First-principles data

| Formula | System | Method | Remark | Result |
|---|---|---|---|---|
| SnF4(001) | top Sn atom (originally bonded to 6 F) carrying 2 NMe2 (the surface has 2 F fewer), 1.65 nm² cell | r²SCAN+rVV10 | a state may be metastable | Sn Bader charge 2.50 e; combined Bader charge of the ligands -0.67 e; outward displacement of the Sn atom 0.48 Å; shortest surface bond of the Sn atom 2.10 Å; remaining surface coordination of the Sn atom, ligands excluded 3 |
| 1T-hafnium disulphide | Sn on the Hf site | r²SCAN+rVV10 | - | Q_Bader(Sn), q = 0 1.73 e; Q_Bader(Sn), q = -1 1.52 e; Q_Bader(Sn), q = -2 1.37 e |